compound & case & method & remark & result \\
\hline
free-standing ZrO$_2$ slab (parent phase: monoclinic P21/c, orientation: (100), cation layers: 6) & 1 O replaced by 2 F apiece on each surface per 28 Å² cell & one-shot HSE06 on r2SCAN+rVV10 orbitals and geometries & this method missed its lab check; the k-mesh can miss a band edge & ionization energy (IE) from the bulk VBM to the mean vacuum level of the two faces 9.70 eV \\
a free-standing (-101) film of 3 cation layers cut from monoclinic (P21/c) Hf0.5Zr0.5O2 & Hf and Zr in alternate planes, bare & r2SCAN+rVV10 & not checked against measurements; the film left that phase as it relaxed, and what it became depends on the search; the k-mesh can miss a band edge & ionisation energy I (mean of top and bottom faces) 7.17 eV; χ (mean of both faces) 2.92 eV; calculated band gap E$_g$ (counting any surface states) 4.25 eV \\
freestanding (001)-oriented antipolar Pbca HfO$_2$ thin film with a thickness of 6 cation layers & indices for (a, b, c) = (10.0, 5.2, 5.0) Å, 2 H$_2$O(ads) per 52 Å² on each side & r2SCAN+rVV10 & not checked against measurements; sensitive to the arrangement of H; the k-mesh can miss a band edge & ionisation energy on the higher-vacuum-level side 7.14 eV; ionization energy (IE) on the side with the lower vacuum energy 6.75 eV; EA (higher-vacuum-level surface) 2.55 eV; electron affinity χ at the face with the lower vacuum level 2.16 eV; calculated band gap E$_g$ (counting any surface states) 4.58 eV \\
a free-standing (001) film of 16 cation layers cut from rutile (P42/mnm) TiO2 & bare & r2SCAN+rVV10 & the same calculation in HSE06 missed its lab check; the k-mesh can miss a band edge & ionization energy (IE) from the bulk VBM to the mean vacuum level of the two faces 5.96 eV \\